With binary-encounter-Bethe (BEB) theory on Hartree-Fock orbitals with an ωB97M-V threshold, we obtain for gaseous iPr (name: isopropyl radical) (remark: not checked against measurements) an electron-impact ionization rate coefficient (Maxwellian electrons, kT = 2 eV) of 3.3e-16 m³/s, an electron-impact ionization rate coefficient (Maxwellian electrons, kT = 3 eV) of 2e-15 m³/s, an electron-impact ionization rate coefficient (Maxwellian electrons, kT = 5 eV) of 1.1e-14 m³/s and an electron-impact ionization rate coefficient (Maxwellian electrons, kT = 10 eV) of 5.7e-14 m³/s. Calculations on gaseous Sc(NH2) (name: amidoscandium) with binary-encounter-Bethe (BEB) theory on Hartree-Fock orbitals with an ωB97M-V threshold (remark: not checked against measurements; its ionization threshold is unsure; Hartree-Fock's electronic state may differ from DFT's) yield an electron-impact ionization rate coefficient (Maxwellian electrons, kT = 2 eV) of 2.3e-15 m³/s, an electron-impact ionization rate coefficient (Maxwellian electrons, kT = 3 eV) of 8.8e-15 m³/s, an electron-impact ionization rate coefficient (Maxwellian electrons, kT = 5 eV) of 3e-14 m³/s and an electron-impact ionization rate coefficient (Maxwellian electrons, kT = 10 eV) of 9e-14 m³/s. With binary-encounter-Bethe (BEB) theory on Hartree-Fock orbitals with an ωB97M-V threshold, we obtain for gaseous Ir(SiH3)(CO) (name: carbonyl(silyl)iridium) (remark: not checked against measurements; Hartree-Fock's electronic state may differ from DFT's) an electron-impact ionization rate coefficient (Maxwellian electrons, kT = 2 eV) of 6.1e-16 m³/s, an electron-impact ionization rate coefficient (Maxwellian electrons, kT = 3 eV) of 4.1e-15 m³/s, an electron-impact ionization rate coefficient (Maxwellian electrons, kT = 5 eV) of 2.3e-14 m³/s and an electron-impact ionization rate coefficient (Maxwellian electrons, kT = 10 eV) of 1e-13 m³/s. Calculations on gaseous SiMe(OH)3 (name: trihydroxy(methyl)silane) with binary-encounter-Bethe (BEB) theory on Hartree-Fock orbitals with an ωB97M-V threshold (remark: not checked against measurements) yield an electron-impact ionization rate coefficient (Maxwellian electrons, kT = 2 eV) of 8.4e-17 m³/s, an electron-impact ionization rate coefficient (Maxwellian electrons, kT = 3 eV) of 9.7e-16 m³/s, an electron-impact ionization rate coefficient (Maxwellian electrons, kT = 5 eV) of 8.5e-15 m³/s and an electron-impact ionization rate coefficient (Maxwellian electrons, kT = 10 eV) of 5.6e-14 m³/s. With binary-encounter-Bethe (BEB) theory on Hartree-Fock orbitals with an ωB97M-V threshold, we obtain for gaseous Cu(acac)(PF3) (name: (acetylacetonato)(trifluorophosphine)copper) (remark: not checked against measurements; Hartree-Fock's electronic state may differ from DFT's) an electron-impact ionization rate coefficient (Maxwellian electrons, kT = 2 eV) of 4.2e-16 m³/s, an electron-impact ionization rate coefficient (Maxwellian electrons, kT = 3 eV) of 2.9e-15 m³/s, an electron-impact ionization rate coefficient (Maxwellian electrons, kT = 5 eV) of 1.9e-14 m³/s and an electron-impact ionization rate coefficient (Maxwellian electrons, kT = 10 eV) of 1.1e-13 m³/s. With binary-encounter-Bethe (BEB) theory on Hartree-Fock orbitals with an ωB97M-V threshold, we obtain for gaseous SnCl3(OtBu) (name: (tert-butoxo)trichlorotin) (remark: not checked against measurements) an electron-impact ionization rate coefficient (Maxwellian electrons, kT = 2 eV) of 2.5e-16 m³/s, an electron-impact ionization rate coefficient (Maxwellian electrons, kT = 3 eV) of 2.8e-15 m³/s, an electron-impact ionization rate coefficient (Maxwellian electrons, kT = 5 eV) of 2.3e-14 m³/s and an electron-impact ionization rate coefficient (Maxwellian electrons, kT = 10 eV) of 1.4e-13 m³/s. With binary-encounter-Bethe (BEB) theory on Hartree-Fock orbitals with an ωB97M-V threshold, we obtain for gaseous MoMeCl (name: chloro(methyl)molybdenum) (remark: not checked against measurements; Hartree-Fock's electronic state may differ from DFT's) an electron-impact ionization rate coefficient (Maxwellian electrons, kT = 2 eV) of 4.5e-16 m³/s, an electron-impact ionization rate coefficient (Maxwellian electrons, kT = 3 eV) of 3.2e-15 m³/s, an electron-impact ionization rate coefficient (Maxwellian electrons, kT = 5 eV) of 1.9e-14 m³/s and an electron-impact ionization rate coefficient (Maxwellian electrons, kT = 10 eV) of 9e-14 m³/s. With binary-encounter-Bethe (BEB) theory on Hartree-Fock orbitals with an ωB97M-V threshold, we obtain for gaseous Rh(OAc) (name: (acetato)rhodium) (remark: not checked against measurements; Hartree-Fock's electronic state may differ from DFT's) an electron-impact ionization rate coefficient (Maxwellian electrons, kT = 2 eV) of 3.4e-16 m³/s, an electron-impact ionization rate coefficient (Maxwellian electrons, kT = 3 eV) of 2.6e-15 m³/s, an electron-impact ionization rate coefficient (Maxwellian electrons, kT = 5 eV) of 1.6e-14 m³/s and an electron-impact ionization rate coefficient (Maxwellian electrons, kT = 10 eV) of 8.6e-14 m³/s. Calculations on gaseous Sb(OEt)2 (name: diethoxoantimony) with binary-encounter-Bethe (BEB) theory on Hartree-Fock orbitals with an ωB97M-V threshold (remark: not checked against measurements) yield an electron-impact ionization rate coefficient (Maxwellian electrons, kT = 2 eV) of 6.2e-16 m³/s, an electron-impact ionization rate coefficient (Maxwellian electrons, kT = 3 eV) of 3.9e-15 m³/s, an electron-impact ionization rate coefficient (Maxwellian electrons, kT = 5 eV) of 2.3e-14 m³/s and an electron-impact ionization rate coefficient (Maxwellian electrons, kT = 10 eV) of 1.2e-13 m³/s. Calculations on gaseous SiF3(OPh) (name: trifluoro(phenoxy)silane) with binary-encounter-Bethe (BEB) theory on Hartree-Fock orbitals with an ωB97M-V threshold (remark: not checked against measurements) yield an electron-impact ionization rate coefficient (Maxwellian electrons, kT = 2 eV) of 3.9e-16 m³/s, an electron-impact ionization rate coefficient (Maxwellian electrons, kT = 3 eV) of 2.8e-15 m³/s, an electron-impact ionization rate coefficient (Maxwellian electrons, kT = 5 eV) of 1.8e-14 m³/s and an electron-impact ionization rate coefficient (Maxwellian electrons, kT = 10 eV) of 9.8e-14 m³/s. With binary-encounter-Bethe (BEB) theory on Hartree-Fock orbitals with an ωB97M-V threshold, we obtain for gaseous ScCl3(C2H4) (name: trichloro(ethylene)scandium) (remark: not checked against measurements; Hartree-Fock's electronic state may differ from DFT's) an electron-impact ionization rate coefficient (Maxwellian electrons, kT = 2 eV) of 2.5e-16 m³/s, an electron-impact ionization rate coefficient (Maxwellian electrons, kT = 3 eV) of 2.7e-15 m³/s, an electron-impact ionization rate coefficient (Maxwellian electrons, kT = 5 eV) of 2e-14 m³/s and an electron-impact ionization rate coefficient (Maxwellian electrons, kT = 10 eV) of 1.1e-13 m³/s. Calculations on gaseous Mo(cod)(CO) (name: carbonyl(1,5-cyclooctadiene)molybdenum) with binary-encounter-Bethe (BEB) theory on Hartree-Fock orbitals with an ωB97M-V threshold (remark: not checked against measurements; Hartree-Fock's electronic state may differ from DFT's) yield an electron-impact ionization rate coefficient (Maxwellian electrons, kT = 2 eV) of 2.3e-15 m³/s, an electron-impact ionization rate coefficient (Maxwellian electrons, kT = 3 eV) of 1.1e-14 m³/s, an electron-impact ionization rate coefficient (Maxwellian electrons, kT = 5 eV) of 5.2e-14 m³/s and an electron-impact ionization rate coefficient (Maxwellian electrons, kT = 10 eV) of 2.2e-13 m³/s. Calculations on gaseous TiCl(NH2) (name: amidochlorotitanium) with binary-encounter-Bethe (BEB) theory on Hartree-Fock orbitals with an ωB97M-V threshold (remark: not checked against measurements; Hartree-Fock's electronic state may differ from DFT's) yield an electron-impact ionization rate coefficient (Maxwellian electrons, kT = 2 eV) of 4.2e-16 m³/s, an electron-impact ionization rate coefficient (Maxwellian electrons, kT = 3 eV) of 2.8e-15 m³/s, an electron-impact ionization rate coefficient (Maxwellian electrons, kT = 5 eV) of 1.6e-14 m³/s and an electron-impact ionization rate coefficient (Maxwellian electrons, kT = 10 eV) of 7.4e-14 m³/s. Calculations on gaseous SeCl4 (name: selenium tetrachloride) with binary-encounter-Bethe (BEB) theory on Hartree-Fock orbitals with an ωB97M-V threshold (remark: not checked against measurements) yield an electron-impact ionization rate coefficient (Maxwellian electrons, kT = 2 eV) of 2.6e-16 m³/s, an electron-impact ionization rate coefficient (Maxwellian electrons, kT = 3 eV) of 2.6e-15 m³/s, an electron-impact ionization rate coefficient (Maxwellian electrons, kT = 5 eV) of 1.9e-14 m³/s and an electron-impact ionization rate coefficient (Maxwellian electrons, kT = 10 eV) of 1.1e-13 m³/s. Calculations on gaseous Ni(allyl) (name: (allyl)nickel) with binary-encounter-Bethe (BEB) theory on Hartree-Fock orbitals with an ωB97M-V threshold (remark: not checked against measurements; its ionization threshold is unsure; Hartree-Fock's electronic state may differ from DFT's) yield an electron-impact ionization rate coefficient (Maxwellian electrons, kT = 2 eV) of 1.1e-15 m³/s, an electron-impact ionization rate coefficient (Maxwellian electrons, kT = 3 eV) of 5.1e-15 m³/s, an electron-impact ionization rate coefficient (Maxwellian electrons, kT = 5 eV) of 2.2e-14 m³/s and an electron-impact ionization rate coefficient (Maxwellian electrons, kT = 10 eV) of 8.5e-14 m³/s. Calculations on gaseous HfCl3(SMe) (name: trichloro(methanethiolato)hafnium) with binary-encounter-Bethe (BEB) theory on Hartree-Fock orbitals with an ωB97M-V threshold (remark: not checked against measurements; Hartree-Fock's electronic state may differ from DFT's) yield an electron-impact ionization rate coefficient (Maxwellian electrons, kT = 2 eV) of 3.5e-16 m³/s, an electron-impact ionization rate coefficient (Maxwellian electrons, kT = 3 eV) of 3.2e-15 m³/s, an electron-impact ionization rate coefficient (Maxwellian electrons, kT = 5 eV) of 2.3e-14 m³/s and an electron-impact ionization rate coefficient (Maxwellian electrons, kT = 10 eV) of 1.3e-13 m³/s. Calculations on gaseous TiCp2Cl (name: chlorobis(cyclopentadienyl)titanium) with binary-encounter-Bethe (BEB) theory on Hartree-Fock orbitals with an ωB97M-V threshold (remark: not checked against measurements; Hartree-Fock's electronic state may differ from DFT's) yield an electron-impact ionization rate coefficient (Maxwellian electrons, kT = 2 eV) of 1.5e-15 m³/s, an electron-impact ionization rate coefficient (Maxwellian electrons, kT = 3 eV) of 8.8e-15 m³/s, an electron-impact ionization rate coefficient (Maxwellian electrons, kT = 5 eV) of 4.6e-14 m³/s and an electron-impact ionization rate coefficient (Maxwellian electrons, kT = 10 eV) of 2.1e-13 m³/s. Calculations on gaseous Cu(nacnac)(CO) (name: carbonyl(N,N'-dimethyl-2,4-pentanediiminato)copper) with binary-encounter-Bethe (BEB) theory on Hartree-Fock orbitals with an ωB97M-V threshold (remark: not checked against measurements; Hartree-Fock's electronic state may differ from DFT's) yield an electron-impact ionization rate coefficient (Maxwellian electrons, kT = 2 eV) of 1.2e-15 m³/s, an electron-impact ionization rate coefficient (Maxwellian electrons, kT = 3 eV) of 6.5e-15 m³/s, an electron-impact ionization rate coefficient (Maxwellian electrons, kT = 5 eV) of 3.4e-14 m³/s and an electron-impact ionization rate coefficient (Maxwellian electrons, kT = 10 eV) of 1.6e-13 m³/s. With binary-encounter-Bethe (BEB) theory on Hartree-Fock orbitals with an ωB97M-V threshold, we obtain for gaseous Hf(NMe2) (name: (dimethylamido)hafnium) (remark: not checked against measurements; Hartree-Fock's electronic state may differ from DFT's) an electron-impact ionization rate coefficient (Maxwellian electrons, kT = 2 eV) of 3e-15 m³/s, an electron-impact ionization rate coefficient (Maxwellian electrons, kT = 3 eV) of 1.2e-14 m³/s, an electron-impact ionization rate coefficient (Maxwellian electrons, kT = 5 eV) of 4.3e-14 m³/s and an electron-impact ionization rate coefficient (Maxwellian electrons, kT = 10 eV) of 1.4e-13 m³/s. With binary-encounter-Bethe (BEB) theory on Hartree-Fock orbitals with an ωB97M-V threshold, we obtain for gaseous Ti(NH3) (name: amminetitanium) (remark: not checked against measurements; Hartree-Fock's electronic state may differ from DFT's) an electron-impact ionization rate coefficient (Maxwellian electrons, kT = 2 eV) of 6.6e-15 m³/s, an electron-impact ionization rate coefficient (Maxwellian electrons, kT = 3 eV) of 2e-14 m³/s, an electron-impact ionization rate coefficient (Maxwellian electrons, kT = 5 eV) of 5.6e-14 m³/s and an electron-impact ionization rate coefficient (Maxwellian electrons, kT = 10 eV) of 1.4e-13 m³/s. With binary-encounter-Bethe (BEB) theory on Hartree-Fock orbitals with an ωB97M-V threshold, we obtain for gaseous NbEtCl4 (name: tetrachloro(ethyl)niobium) (remark: not checked against measurements; Hartree-Fock's electronic state may differ from DFT's) an electron-impact ionization rate coefficient (Maxwellian electrons, kT = 2 eV) of 2.9e-16 m³/s, an electron-impact ionization rate coefficient (Maxwellian electrons, kT = 3 eV) of 3e-15 m³/s, an electron-impact ionization rate coefficient (Maxwellian electrons, kT = 5 eV) of 2.4e-14 m³/s and an electron-impact ionization rate coefficient (Maxwellian electrons, kT = 10 eV) of 1.4e-13 m³/s. Calculations on gaseous S(NH2)2 (name: diamidosulfur) with binary-encounter-Bethe (BEB) theory on Hartree-Fock orbitals with an ωB97M-V threshold (remark: not checked against measurements) yield an electron-impact ionization rate coefficient (Maxwellian electrons, kT = 2 eV) of 3.3e-16 m³/s, an electron-impact ionization rate coefficient (Maxwellian electrons, kT = 3 eV) of 2.3e-15 m³/s, an electron-impact ionization rate coefficient (Maxwellian electrons, kT = 5 eV) of 1.3e-14 m³/s and an electron-impact ionization rate coefficient (Maxwellian electrons, kT = 10 eV) of 6.3e-14 m³/s. With binary-encounter-Bethe (BEB) theory on Hartree-Fock orbitals with an ωB97M-V threshold, we obtain for gaseous Zr(MeCp)(OMe) (name: methoxo(methylcyclopentadienyl)zirconium) (remark: not checked against measurements; Hartree-Fock's electronic state may differ from DFT's) an electron-impact ionization rate coefficient (Maxwellian electrons, kT = 2 eV) of 2.7e-15 m³/s, an electron-impact ionization rate coefficient (Maxwellian electrons, kT = 3 eV) of 1.1e-14 m³/s, an electron-impact ionization rate coefficient (Maxwellian electrons, kT = 5 eV) of 4.7e-14 m³/s and an electron-impact ionization rate coefficient (Maxwellian electrons, kT = 10 eV) of 1.9e-13 m³/s. With binary-encounter-Bethe (BEB) theory on Hartree-Fock orbitals with an ωB97M-V threshold, we obtain for gaseous Te(SiH3)2 (name: bis(silyl)tellurium) (remark: not checked against measurements) an electron-impact ionization rate coefficient (Maxwellian electrons, kT = 2 eV) of 7.8e-16 m³/s, an electron-impact ionization rate coefficient (Maxwellian electrons, kT = 3 eV) of 5.1e-15 m³/s, an electron-impact ionization rate coefficient (Maxwellian electrons, kT = 5 eV) of 2.8e-14 m³/s and an electron-impact ionization rate coefficient (Maxwellian electrons, kT = 10 eV) of 1.2e-13 m³/s. Calculations on gaseous WH2F3 (name: trifluorodihydridotungsten) with binary-encounter-Bethe (BEB) theory on Hartree-Fock orbitals with an ωB97M-V threshold (remark: not checked against measurements; Hartree-Fock's electronic state may differ from DFT's) yield an electron-impact ionization rate coefficient (Maxwellian electrons, kT = 2 eV) of 8.8e-17 m³/s, an electron-impact ionization rate coefficient (Maxwellian electrons, kT = 3 eV) of 7.4e-16 m³/s, an electron-impact ionization rate coefficient (Maxwellian electrons, kT = 5 eV) of 5.6e-15 m³/s and an electron-impact ionization rate coefficient (Maxwellian electrons, kT = 10 eV) of 3.7e-14 m³/s. Calculations on gaseous BBr2I (name: dibromoiodoborane) with binary-encounter-Bethe (BEB) theory on Hartree-Fock orbitals with an ωB97M-V threshold (remark: not checked against measurements) yield an electron-impact ionization rate coefficient (Maxwellian electrons, kT = 2 eV) of 4.7e-16 m³/s, an electron-impact ionization rate coefficient (Maxwellian electrons, kT = 3 eV) of 3.9e-15 m³/s, an electron-impact ionization rate coefficient (Maxwellian electrons, kT = 5 eV) of 2.4e-14 m³/s and an electron-impact ionization rate coefficient (Maxwellian electrons, kT = 10 eV) of 1.2e-13 m³/s. With binary-encounter-Bethe (BEB) theory on Hartree-Fock orbitals with an ωB97M-V threshold, we obtain for gaseous SiF3(NHtBu) (name: (tert-butylamino)trifluorosilane) (remark: not checked against measurements) an electron-impact ionization rate coefficient (Maxwellian electrons, kT = 2 eV) of 1.6e-16 m³/s, an electron-impact ionization rate coefficient (Maxwellian electrons, kT = 3 eV) of 1.6e-15 m³/s, an electron-impact ionization rate coefficient (Maxwellian electrons, kT = 5 eV) of 1.3e-14 m³/s and an electron-impact ionization rate coefficient (Maxwellian electrons, kT = 10 eV) of 8.6e-14 m³/s. Calculations on gaseous SiCl3(StBu) (name: (tert-butanethiolato)trichlorosilane) with binary-encounter-Bethe (BEB) theory on Hartree-Fock orbitals with an ωB97M-V threshold (remark: not checked against measurements) yield an electron-impact ionization rate coefficient (Maxwellian electrons, kT = 2 eV) of 4.3e-16 m³/s, an electron-impact ionization rate coefficient (Maxwellian electrons, kT = 3 eV) of 3.9e-15 m³/s, an electron-impact ionization rate coefficient (Maxwellian electrons, kT = 5 eV) of 2.9e-14 m³/s and an electron-impact ionization rate coefficient (Maxwellian electrons, kT = 10 eV) of 1.6e-13 m³/s. Calculations on gaseous Ru(allyl)I (name: (allyl)iodoruthenium) with binary-encounter-Bethe (BEB) theory on Hartree-Fock orbitals with an ωB97M-V threshold (remark: not checked against measurements; Hartree-Fock's electronic state may differ from DFT's) yield an electron-impact ionization rate coefficient (Maxwellian electrons, kT = 2 eV) of 1.1e-15 m³/s, an electron-impact ionization rate coefficient (Maxwellian electrons, kT = 3 eV) of 6.8e-15 m³/s, an electron-impact ionization rate coefficient (Maxwellian electrons, kT = 5 eV) of 3.4e-14 m³/s and an electron-impact ionization rate coefficient (Maxwellian electrons, kT = 10 eV) of 1.5e-13 m³/s. With binary-encounter-Bethe (BEB) theory on Hartree-Fock orbitals with an ωB97M-V threshold, we obtain for gaseous Te(NCO)2 (name: bis(isocyanato)tellurium) (remark: not checked against measurements) an electron-impact ionization rate coefficient (Maxwellian electrons, kT = 2 eV) of 3.8e-16 m³/s, an electron-impact ionization rate coefficient (Maxwellian electrons, kT = 3 eV) of 2.6e-15 m³/s, an electron-impact ionization rate coefficient (Maxwellian electrons, kT = 5 eV) of 1.5e-14 m³/s and an electron-impact ionization rate coefficient (Maxwellian electrons, kT = 10 eV) of 7.8e-14 m³/s. Calculations on gaseous SiH2(NH2) (name: amidodihydridosilicon) with binary-encounter-Bethe (BEB) theory on Hartree-Fock orbitals with an ωB97M-V threshold (remark: not checked against measurements) yield an electron-impact ionization rate coefficient (Maxwellian electrons, kT = 2 eV) of 4.8e-16 m³/s, an electron-impact ionization rate coefficient (Maxwellian electrons, kT = 3 eV) of 2.6e-15 m³/s, an electron-impact ionization rate coefficient (Maxwellian electrons, kT = 5 eV) of 1.3e-14 m³/s and an electron-impact ionization rate coefficient (Maxwellian electrons, kT = 10 eV) of 5.5e-14 m³/s. Calculations on gaseous FeMe (name: methyliron) with binary-encounter-Bethe (BEB) theory on Hartree-Fock orbitals with an ωB97M-V threshold (remark: not checked against measurements; Hartree-Fock's electronic state may differ from DFT's) yield an electron-impact ionization rate coefficient (Maxwellian electrons, kT = 2 eV) of 7.4e-16 m³/s, an electron-impact ionization rate coefficient (Maxwellian electrons, kT = 3 eV) of 3.6e-15 m³/s, an electron-impact ionization rate coefficient (Maxwellian electrons, kT = 5 eV) of 1.6e-14 m³/s and an electron-impact ionization rate coefficient (Maxwellian electrons, kT = 10 eV) of 6.1e-14 m³/s.